DFT results

With SG4, we obtain for Rh4NiPdZn6 [I4/mmm] a volume of 13.0 Å3/atom.
With DFT (r2SCAN), we obtain for RuAu3Al4 [P4/mmm] a volume of 15.2 Å3/atom.